{"formula": "TaN", "sg": "P-6m2, No. 187", "case": "I bound to the N vacancy, I next to 6 Ta and 8 N", "xc": "DFT-r2SCAN", "minimum I-Ta distance [Å]": 2.46, "minimum I-N distance [Å]": 2.96, "I offset from the closest perfect-lattice N position (a vacancy) [Å]": 0.00}